compound, symmetry, system, functional, result
rhombohedral Al2Ni7Ca3, "R-3m, rhombohedral", -, r2SCAN meta-GGA, CIELAB lightness L* 81; a* 0.00; CIELAB b* 10; C* value in CIELAB color space 10
tetragonal InZn2Pd2, "P4/mbm, tetragonal", -, r2SCAN meta-GGA, bare plasma frequency ωpl 6.71 eV; rms band velocity at the Fermi level 9.21 ×10⁵ m/s; ρ·λ 10.9 ×10⁻¹⁶ Ω m²; smallest intraband plasma frequency 6.29 eV; maximum plasma frequency 6.91 eV; ρλ along the most favorable axis 10.3 ×10⁻¹⁶ Ω m²
monoclinic Cr5KS8, "C2/m, monoclinic", -, r2SCAN meta-GGA, bulk-to-shear modulus ratio 1.57; compressional wave velocity 5.65 km/s; shear wave velocity 3.32 km/s; vm 3.68 km/s; Debye temp. 414 K; κ_min 0.98 W/m·K
MgZrNiIr, F-43m, -, r2SCAN meta-GGA, wavelength of the reflectance dip 580 nm; reflectance at the dip 36 %
hexagonal In2PdIrMg4, "P-6m2, hexagonal", 193Ir Mössbauer spectrum, r2SCAN meta-GGA, Ir isomer shift relative to Ir metal 0.12 mm/s
cubic GaCoNb6, "Pm-3, cubic", -, r2SCAN meta-GGA, mean net atomic charge of Nb from Bader analysis 0.33 e; mean net atomic charge of Co from Bader analysis -1.04 e; mean net atomic charge of Ga from Bader analysis -0.96 e
V3OF11, P21, -, r²SCAN+U+rVV10, electron band mass 19.00 m0
tetragonal In3Zn4MgLa2, "P-4m2, tetragonal", -, r2SCAN meta-GGA, bare plasma frequency ωpl 4.38 eV; rms band velocity at the Fermi level 7.03 ×10⁵ m/s; ρ·λ 18.9 ×10⁻¹⁶ Ω m²; smallest intraband plasma frequency 3.46 eV; maximum plasma frequency 4.78 eV; ρλ along the most favorable axis 15.9 ×10⁻¹⁶ Ω m²